Compound & System & Method & Remark & Energy of the transition state less that on the clean surface, both relative to the gas [eV] \\
\hline
reaction SiI* + H* → HI* + Si* on Si-terminated tetragonal MoSi2(112) precovered with 7.3 Si per nm² & slab cell with a surface area of 1.24 nm² & optB88-vdW//rev-vdW-DF2 & the same calculation in rev-vdW-DF2 missed its lab check on clean surfaces' barriers; the search may have missed a lower arrangement of the layer; only an estimate, as no saddle converged; the clean surface's value is doubtful & 1.49 \\